{"compound": "gaseous Si(nPr)Cl3⁻", "system": "doublet, anion of: trichloro(propyl)silane", "method": "ωB97X-D3(BJ)", "θ_max(Cl–Si–Cl) [deg]": 157}